First-principles data

Cs3ClBr2 [P-3m1], (10-10) slab, 13.0 Å thick film by HISS -> calculated electronic band gap 4.52 eV